Calculated properties

r2SCAN run on intermetallic YZrCo2 (No. 123), calcium-for-yttrium substitution (Ca_Y), 1 in 8 finished: unit-cell parameter a = 3.273 Å, c = 6.661 Å, mean dopant–neighbour distance over the 14 closest atoms = 3.119 Å, relative change in volume per atom = -0.091 %
r2SCAN run on Ga12Al4P4SiSb11 (No. 44) finished: unit-cell parameter a = 8.401 Å, b = 16.69 Å, c = 11.92 Å
r2SCAN run on Ag3Cu7 (R-3m), Mg substituting for Ag (next to 9 Ag and 3 Cu), 11.1% Mg finished: unit-cell parameter a = 2.689 Å, c = 64.03 Å, mean dopant–neighbour distance over the 12 closest atoms = 2.767 Å, relative change in volume per atom = -0.174 %
r2SCAN run on hexagonal Mn3Ge (No. 194), silver-for-germanium substitution (Ag_Ge), 1 in 6 finished: unit-cell parameter a = 5.528 Å, c = 4.450 Å, mean dopant–neighbour distance over the 12 closest atoms = 2.778 Å, relative change in volume per atom = 4.810 %
HSE06 run on ordered Cd0.8Hg0.2Se0.2Te0.8 (No. 44) finished: unit-cell parameter a = 4.593 Å, b = 22.95 Å, c = 6.460 Å, volumetric mass density = 6.044 g cm⁻³, mean nearest-neighbor separation = 2.770 Å, smallest interatomic separation = 2.665 Å
PBEsol run on Ge6SiC (P1) finished: unit-cell parameter a = 3.753 Å, b = 6.562 Å, c = 6.588 Å
r2SCAN run on intermetallic TiTaCr4 (No. 216), niobium-for-titanium substitution (Nb_Ti), 1 in 4 finished: unit-cell parameter a = 6.869 Å, mean dopant–neighbour distance over the 16 closest atoms = 2.892 Å, relative change in volume per atom = 0.524 %
r2SCAN run on In12Ga3SiN14 (No. 82) finished: unit-cell parameter a = 7.862 Å, c = 14.81 Å
PBEsol run on K2PtCl6-type Rb2HfCl6 finished: unit-cell parameter a = 10.10 Å
r2SCAN run on Ba3LaSn2O9 (P-3m1), Al substituting for Sn, 1 in 4 finished: unit-cell parameter a = 5.983 Å, c = 7.484 Å, mean dopant–neighbour distance over the 6 closest atoms = 1.937 Å, relative change in volume per atom = -2.631 %
r2SCAN run on platinum nickel germanide (Pt5NiGe4) (No. 38) finished: unit-cell parameter a = 7.436 Å, b = 3.482 Å, c = 12.12 Å, volumetric mass density = 14.02 g cm⁻³, mean nearest-neighbor separation = 2.507 Å, smallest interatomic separation = 2.473 Å
r2SCAN run on CaCu2Si (P63/mmc), Pt substituting for Cu, 1 in 16 finished: unit-cell parameter a = 4.079 Å, c = 9.926 Å, mean dopant–neighbour distance over the 6 closest atoms = 2.514 Å, relative change in volume per atom = 0.860 %